DFT results

We ran LDA on SrHfFe₂Ga₁₀ (Pmmm) and found that its mass density is 7.895 g cm⁻³, its mean distance to the closest neighbouring atom is 2.526 Å, its lattice parameter a is 4.095 Å, its cell length b is 6.729 Å, its cell parameter along the c axis is 8.204 Å and its mean bond length between the Fe site and its 8 nearest neighbours is 2.411 Å.